Calculated properties

[WC] Pb3CdSnTe5 in Cm, (010) surface, 9.0 Å film (remark: doubtful: it includes the strain energy of another functional's geometry): specific surface energy = 0.36 J/m^2
[WC] AgLaSe3Sr(100) in P2_1/m, monoclinic, 7.6 Å film: E_vac − E_VBM = 4.58 eV
[DFT (PBEsol)] epsilon-Al8Fe5, Ni_Fe (12-fold site), 1 in 10: N(E) within ~0.4 eV of EF = 0.531 states/eV per atom, spin polarization near the Fermi level = -49.39 %, M_tot per cell = 12.85 μB, largest atomic spin magnetic moment = 1.822 μB
[r2SCAN+D4] CuO4S in P2_1/m, monoclinic, atomically thin sheet, 1 layer (remark: not the ground state): E_vac − E_CBM = 6.51 eV
[HLE17] FrGaP in Immm, orthorhombic: calculated direct band gap = 1.114 eV
[r2SCAN meta-GGA] ordered NiSe0.5S1.5, neutral V_Se in a sheet, 36-atom cell, from the pure elements: formation energy E_f = 0.69 eV
[r2SCAN+rVV10] SnGeSSe in Pm, neutral Sn vacancy (site 3 of 4), 32-atom cell, from the pure elements (remark: doubtful: it includes the strain energy of another functional's geometry): formation energy E_f = 1.97 eV
[HSE06 hybrid DFT] NiRh in I4_1/amd, tetragonal, neutral V_Ni, 36-atom cell: N(E) within ~0.4 eV of EF = 0.888 states/eV per atom
[MACE-MPA-0 (machine-learned potential)] GeSeSnTe in Cc, monoclinic: lowest zone-centre optic mode frequency (negative when imaginary) = 43.48 cm^-1
[HSE12s] Heusler AlCo2Nb(110) in Fm-3m, cubic, 8.3 Å film: N(E) within ~0.2 eV of EF = 0.374 states/eV per atom, spin polarization near the Fermi level = 30.19 %, largest atomic spin magnetic moment = 1.801 μB
[DFT (PBEsol)] thortveitite-type O7V2Zn2, Co_V, 16.7% Co: M_tot per cell = 3.999 μB, largest atomic spin magnetic moment = 2.312 μB
[HSE06 hybrid DFT] BeO4Zn3 in Pmn2_1, orthorhombic, Cd_Zn (site 2 of 2), 1 in 12: calculated widest DOS gap near the Fermi level EF = 3.253 eV, calculated ε(lowest unoccupied) − ε(highest occupied) = 3.253 eV
[EV93] ZrTeS4 in P2/m, sheet, 2 layers (remark: doubtful): harmonic mean of the directional hole effective masses = 0.195 m_e
[r2SCAN meta-GGA] CuAg5ZnO8 in Immm: mean atomic volume = 14.9 Å³/atom
[MS-B86bl] Cl2Cs2F2Pb(100) in I4/mmm, tetragonal, 12.2 Å film: E_vac − E_VBM = 4.85 eV
[r2SCAN meta-GGA] TiW2 in Fd-3m, cubic: unit cell dimension a = 7.448 Å
[r2SCAN+rVV10] Heusler Co2GaMn, Bi_Mn, 1 in 8: N(E) within ~0.4 eV of EF = 0.704 states/eV per atom, spin polarization near the Fermi level = 5.98 %, M_tot per cell = 33.94 μB, largest atomic spin magnetic moment = 3.163 μB
[HSE06 hybrid DFT] LaNiSc2(110) in P4/mmm, tetragonal, 11.4 Å film: N(E) within ~0.2 eV of EF = 0.971 states/eV per atom
[r2SCAN+D3(BJ)] MgS4ScTi in Imma, orthorhombic, neutral V_Mg, 28-atom cell: N(E) within ~0.4 eV of EF = 0.131 states/eV per atom, spin polarization near the Fermi level = 78.11 %, M_tot per cell = 2 μB, largest atomic spin magnetic moment = 0.441 μB
[DFT (PBEsol)] In5NP4 in R3m, rhombohedral: elastic stiffness coefficient c44 = 27.79 GPa, Poisson's ratio (Hill) = 0.313, empirically predicted hardness HV = 4.664 GPa, polycrystalline P-wave velocity = 4.727 km/s, transverse acoustic velocity vT in polycrystalline form = 2.468 km/s, Debye temperature ΘD from the average sound velocity = 287.8 K
[HSE06 hybrid DFT] Ag2GaInSe2Te2 in C2, monoclinic, Bi_Se, 1 in 8: calculated widest DOS gap near the Fermi level EF = 0.619 eV, calculated ε(lowest unoccupied) − ε(highest occupied) = 0.619 eV, M_tot per cell = 1 μB, largest atomic spin magnetic moment = 0.274 μB
[DFT (PBEsol)] Ta2WO6 in P42/mnm, (001) surface, 16.9 Å film: work function Φ = 3.51 eV
[r2SCAN meta-GGA] Mn11Si5 in Pm-3m, cubic, As_Si (site 1 of 3), 1 in 10 (remark: doubtful): unit cell dimension a = 5.636 Å, ⟨d⟩ from the doped site to its 8 NNs = 2.395 Å, change in average atomic volume = 3.571 %
[HSE06 hybrid DFT] In2IrZn in P6_3/mmc, hexagonal: N(E) within ~0.2 eV of EF = 0.187 states/eV per atom